Computed values

With r2SCAN, we obtain for BaAu2NbS4 in P1, no. 1 a maximum local magnetic moment of 0.26 Bohr magnetons, a magnetisation μ0M of 0.00 T and a Fermi-level spin polarization magnitude of 0.00 %.
With r2SCAN, we obtain for Zr2NbAl in P4_2/mmc, no. 131 (remark: the magnetic order is undecided) a maximum local magnetic moment of 0.08 Bohr magnetons, a magnetisation μ0M of 0.07 T, a Fermi-level spin polarization magnitude of 16 % and an energy by which FM order is favored over the best competing order of 2 meV per magnetic atom.
With r2SCAN, we obtain for BaCoGaN2 in P1 (remark: the magnetic order is undecided) a maximum local magnetic moment of 1.69 Bohr magnetons, a magnetisation μ0M of 0.00 T, a Fermi-level spin polarization magnitude of 63 % and an energy by which FM order is favored over the best competing order of -6 meV per magnetic atom.
With r2SCAN, we obtain for KTiTe2 in P-3m1, no. 164 (remark: the magnetic order is undecided) a maximum local magnetic moment of 0.93 Bohr magnetons and a magnetisation μ0M of 0.10 T.
Calculations on iron dioxide (FeO2) in P4_2/mnm, no. 136 with r2SCAN yield a maximum local magnetic moment of 2.93 Bohr magnetons, a magnetisation μ0M of 0.00 T and an energy by which FM order is favored over the best competing order of -198 meV per magnetic atom.
With r2SCAN, we obtain for LuSc3Mo2N6 in C222, no. 21 a maximum local magnetic moment of 1.13 Bohr magnetons and a magnetisation μ0M of 0.00 T.
With r²SCAN+U, we obtain for MgV4O10 in P-1 (remark: the magnetic order is undecided) a maximum local magnetic moment of 0.74 Bohr magnetons, a magnetisation μ0M of 0.13 T and an energy by which FM order is favored over the best competing order of 0.0 meV per magnetic atom.
With r2SCAN, we obtain for MoFeGe in Pnma, no. 62 a maximum local magnetic moment of 2.69 Bohr magnetons, a magnetisation μ0M of 0.00 T, a Fermi-level spin polarization magnitude of 0.00 % and an energy by which FM order is favored over the best competing order of -27 meV per magnetic atom.
With r²SCAN+U, we obtain for Cu2VO3 in P1, no. 1 a maximum local magnetic moment of 1.41 Bohr magnetons, a magnetisation μ0M of 0.17 T and an energy by which FM order is favored over the best competing order of -26 meV per magnetic atom.
Calculations on MnPo2 in P-3m1, no. 164 with r²SCAN+rVV10 yield a maximum local magnetic moment of 3.86 Bohr magnetons, a magnetisation μ0M of 0.43 T, a Fermi-level spin polarization magnitude of 57 % and an energy by which FM order is favored over the best competing order of 98 meV per magnetic atom.
Calculations on FeSnAs in Pmn21 with r²SCAN+rVV10 yield a maximum local magnetic moment of 2.07 Bohr magnetons, a magnetisation μ0M of 0.00 T, a Fermi-level spin polarization magnitude of 0.00 % and an energy by which FM order is favored over the best competing order of -94 meV per magnetic atom.
With HSE06, we obtain for Cs3MgCo2FeO8 in P-4, no. 81 a maximum local magnetic moment of 3.62 Bohr magnetons, a magnetisation μ0M of 0.00 T and an energy by which FM order is favored over the best competing order of -319 meV per magnetic atom.
With r²SCAN+U, we obtain for Ti2RuO6 in P2_1/c, no. 14 a maximum local magnetic moment of 0.98 Bohr magnetons, a magnetisation μ0M of 0.00 T and an energy by which FM order is favored over the best competing order of -170.8 meV per magnetic atom.
With r²SCAN+rVV10, we obtain for Bi2MnSnS6 in P-1, no. 2 a maximum local magnetic moment of 4.27 Bohr magnetons, a magnetisation μ0M of 0.00 T and an energy by which FM order is favored over the best competing order of -26 meV per magnetic atom.
With r2SCAN, we obtain for Fe3CoB3 in Pmc2_1, no. 26 (remark: the magnetic order is undecided) a maximum local magnetic moment of 2.65 Bohr magnetons.
Calculations on Li2MnSiO4(O2) in P21/m with HSE06 yield a maximum local magnetic moment of 2.62 Bohr magnetons, a magnetisation μ0M of 0.00 T and an energy by which FM order is favored over the best competing order of -12 meV per magnetic atom.
Calculations on Rb3Ba7Ni5Ir5O30 in P3m1, no. 156 with r2SCAN (remark: the magnetic order is undecided) yield a maximum local magnetic moment of 1.77 Bohr magnetons, a magnetisation μ0M of 0.35 T and a Fermi-level spin polarization magnitude of 100 %.
Calculations on Ag2CoGe2Te5 in Pmma, no. 51 with r²SCAN+rVV10 yield a maximum local magnetic moment of 0.45 Bohr magnetons, a magnetisation μ0M of 0.00 T, a Fermi-level spin polarization magnitude of 0.00 % and an energy by which FM order is favored over the best competing order of -6 meV per magnetic atom.
With r²SCAN+U, we obtain for Fe2TcO5 in P-3c1, no. 165 a maximum local magnetic moment of 3.88 Bohr magnetons, a magnetisation μ0M of 0.00 T and an energy by which FM order is favored over the best competing order of -254 meV per magnetic atom.
With r2SCAN, we obtain for Mn3TiN3 in P4/mmm, no. 123 a maximum local magnetic moment of 3.45 Bohr magnetons, a magnetisation μ0M of 0.63 T, a Fermi-level spin polarization magnitude of 0.00 % and an energy by which FM order is favored over the best competing order of -117 meV per magnetic atom.
Calculations on FeZrF7 in C2/c, no. 15 with r²SCAN+U+rVV10 yield a maximum local magnetic moment of 4.10 Bohr magnetons, a magnetisation μ0M of 0.00 T and an energy by which FM order is favored over the best competing order of -99 meV per magnetic atom.
With HSE06, we obtain for Sr2RuO5 in C2/c a maximum local magnetic moment of 0.96 Bohr magnetons, a magnetisation μ0M of 0.00 T and an energy by which FM order is favored over the best competing order of -6 meV per magnetic atom.
Calculations on Co3In3P4 in Cmc2_1, no. 36 with r²SCAN+rVV10 (remark: the magnetic order is undecided) yield a maximum local magnetic moment of 0.22 Bohr magnetons, a magnetisation μ0M of 0.03 T, a Fermi-level spin polarization magnitude of 3 % and an energy by which FM order is favored over the best competing order of 2 meV per magnetic atom.
With r²SCAN+U+rVV10, we obtain for CoSbO3 in P-3, no. 147 a maximum local magnetic moment of 2.59 Bohr magnetons, a magnetisation μ0M of 0.00 T and an energy by which FM order is favored over the best competing order of -13 meV per magnetic atom.
With r2SCAN, we obtain for Mn2NiCu2Al in C2/m, no. 12 a maximum local magnetic moment of 4.04 Bohr magnetons, a magnetisation μ0M of 0.00 T, a Fermi-level spin polarization magnitude of 0.00 % and an energy by which FM order is favored over the best competing order of -124 meV per magnetic atom.
With r2SCAN, we obtain for Ti15CrCu8O4 in R-3m, no. 166 a maximum local magnetic moment of 2.63 Bohr magnetons, a magnetisation μ0M of 0.22 T, a Fermi-level spin polarization magnitude of 14 % and an energy by which FM order is favored over the best competing order of 104 meV per magnetic atom.
With r2SCAN, we obtain for Nb3CoC3 in P4/mmm, no. 123 a maximum local magnetic moment of 1.12 Bohr magnetons, a magnetisation μ0M of 0.16 T, a Fermi-level spin polarization magnitude of 18 % and an energy by which FM order is favored over the best competing order of 10.6 meV per magnetic atom.
Calculations on Fe2SeS2 in P1 with r²SCAN+rVV10 (remark: the magnetic order is undecided) yield a maximum local magnetic moment of 3.29 Bohr magnetons, a magnetisation μ0M of 0.01 T, a Fermi-level spin polarization magnitude of 15 % and an energy by which FM order is favored over the best competing order of -271 meV per magnetic atom.
Calculations on Mn5AgGe4 in P-3, no. 147 with r2SCAN (remark: the magnetic order is undecided) yield a maximum local magnetic moment of 3.48 Bohr magnetons, a magnetisation μ0M of 1.18 T, a Fermi-level spin polarization magnitude of 7 % and an energy by which FM order is favored over the best competing order of 0.0 meV per magnetic atom.
With r2SCAN, we obtain for NiBe2 in I4/mmm (remark: the magnetic order is undecided) a maximum local magnetic moment of 0.38 Bohr magnetons, a magnetisation μ0M of 0.17 T, a Fermi-level spin polarization magnitude of 7 % and an energy by which FM order is favored over the best competing order of 5 meV per magnetic atom.
With r²SCAN+U, we obtain for CdMn2UO6 in R3, no. 146 a maximum local magnetic moment of 4.13 Bohr magnetons, a magnetisation μ0M of 0.00 T and an energy by which FM order is favored over the best competing order of -23 meV per magnetic atom.
With r2SCAN, we obtain for YNbCo in Pbcm, no. 57 a maximum local magnetic moment of 0.95 Bohr magnetons, a magnetisation μ0M of 0.00 T, a Fermi-level spin polarization magnitude of 0.00 % and an energy by which FM order is favored over the best competing order of -15 meV per magnetic atom.